r2SCAN+rVV10 predicts that FeGePdS4Sn [P1] has a net magnetic moment of 0.01 μB/atom.
r²SCAN predicts that W5Mo [Cmmm] has a volume of 15.9 Å³/atom.
r2SCAN+rVV10 predicts that CoNi2P [I-4] has a calculated band gap of 0.00 eV.
r²SCAN predicts that CaF2Se4Sn2 [R-3m] has a formation energy of -1.63 eV/atom.
r²SCAN predicts that NbO6RuSr2 [I4122] (remark: the magnetic order is undecided) has a lead of parallel spins over the best other order of 2 meV per magnetic atom.
r2SCAN+U gives CaAgCoF6 [Pmmm] a net magnetic moment of 0.00 μB/atom.
r2SCAN+rVV10 predicts that Cu6InP3 [Pmm2] has a formation energy of -0.07 eV/atom.
r²SCAN gives S2TiV [P63/mmc] a largest atomic moment of 2.06 μB, a magnetisation of 0.00 T, a size of the spin polarisation at Fermi level of 0.00 % and a lead of parallel spins over the best other order of -315 meV per magnetic atom.
r2SCAN+rVV10 predicts that CoS6TiW2 [Pmmn] has a net magnetic moment of 0.00 μB/atom.
HSE predicts that AlBLi2O4 [I-4] has a calculated band gap of 7.96 eV.
r2SCAN+U gives CsCr3O8 [P-3m1] a density of 3.38 g/cm³.
r2SCAN+U predicts that BaCoInO4 [P21] has a formation energy of -1.95 eV/atom.